Computed values

HSE predicts that Rh2BiSbS2 [No. 4] (periodic 4/4 multilayer) has an average distance d_avg from Sb to the 4 nearest atoms of 2.567 Å and an average distance d_avg from Bi to the 4 nearest atoms of 2.630 Å.
r2SCAN+D3(BJ) predicts that USbAsO6 [No. 8] (periodic 1/1 multilayer) has an average distance d_avg from Sb to the 4 nearest atoms of 2.087 Å and an average distance d_avg from As to the 4 nearest atoms of 1.943 Å.